Computed values

| Crystal | Space group | Functional | Crystallographic density Dx [g/cc] | Energy above the convex hull of competing phases [meV per atom] | Cohesive energy [eV atom⁻¹] |
|---|---|---|---|---|---|
| Al10Ge2O19 | Pm | r2SCAN | 3.37 | 76 | 6.10 |
| CuLaSrSe3 | Pnma | r2SCAN | 5.47 | 7 | 4.70 |